HISS predicts that an O vacancy next to 2 substitutional N on 2 neighboring O sites, near the interface of amorphous HfO₂ on amorphous InGaZn₄O₇ (0.2 Å deep in a-HfO₂, measured from interface 1) (remark: one site in one model; one charge is only metastable; the glass itself may hold the carrier; involves a charge at which two N have bonded as N2 or its anion; the defect moves or rebonds away from this site; its depth differs with its charge; the same calculation in HSE06 missed its lab check) has a Fermi level above the amorphous InGaZn₄O₇ VBM at which charge states +5 and +4 have equal formation energy of 3.55 eV.

HISS gives oxygen interstitial near the heterointerface of an amorphous Al₂O₃ film on amorphous InGaZn₄O₇ (0.3 Å from interface 2 in a-Al₂O₃, bonded to 3 Al for q = 0 and to 3 Al for q = -2) (remark: one site in one model; the defect moves or rebonds away from this site; not converged with the cell's size; the same calculation in HSE06 missed its lab check) a Fermi level above the amorphous InGaZn₄O₇ VBM at which charge states 0 and -2 have equal formation energy of 2.21 eV.